PET-OMat-S (machine-learned potential) predicts that tetragonal LaY2BiSe4 (space group P4/mmm, #123) (remark: doubtful: the cell and its end members may not have kept one structure) has an energy of mixing from LaY3Se4 and LaBi3Se4 in the Pm-3m structure of 75.90 meV/atom.